First-principles data

When monoclinic Mo2YN5 [C2/c] is calculated with DFT (r2SCAN), the ΔEf is -0.9 eV per atom.
We ran DFT (r2SCAN) on rhombohedral Al3VZr2 [R-3m] and found that its magnetic moment is 0.0 μB/atom.
When orthorhombic MnLiO2 is calculated with hybrid DFT (HSE06), the calculated electronic band gap is 3.5 eV.
We ran DFT (r2SCAN) on Ag2HgZnBr4 [I-42m] and found that its ΔEf is -0.5 eV per atom.
When monoclinic Y5Si2 [P21/m] is calculated with DFT (r2SCAN) (remark: the magnetic order is undecided), the maximum magnetic moment on an individual atom is 0.32 μ_B, the magnetization is 0.22 T, the spin polarization ratio at the Fermi energy (absolute value) is 47 % and the lowest energy among non-FM spin configurations, referenced to FM is 1 meV per magnetic atom.
We ran DFT (r2SCAN) on tetragonal Pd2Co5FeN2 [I4/mmm] and found that its ΔEf is -0.1 eV per atom.
We ran DFT (r2SCAN) on orthorhombic Nb4Si [Cmcm] and found that its atomic volume is 17 Å^3/atom.
We ran hybrid DFT (HSE06) on rhombohedral PaRbN2 [R-3m] and found that its calculated electronic band gap is 3.1 eV.
We ran r2SCAN+rVV10 on rhombohedral TeO3 [R-3c] and found that its bulk elastic modulus is 119 GPa.
We ran r2SCAN+U on tetragonal VAlBO4 [P4122] and found that its ΔEf is -2.6 eV per atom.
We ran DFT (r2SCAN) on orthorhombic WAlAuO6 [P222] and found that its mass density is 8.31 g/cm^3, its energy above the lowest-energy combination of other phases is 72 meV per atom and its atomisation energy per atom is 5.47 eV per atom.
When 1T-VSe2 is calculated with PBEsol+DMFT at 600 K with a fixed double counting, paramagnetic, the DMFT-calculated electronic gap of the paramagnet is 0.0 eV, the correlation-induced mass enhancement calculated with DMFT is 1.64, the DMFT electronic specific heat coefficient per formula unit is 12.5 mJ/(mol K²), the largest unscreened (instantaneous) local moment along one axis within DMFT is 1.93 μ_B and the largest long-lived local moment along one axis in paramagnetic DMFT is 0.64 μ_B.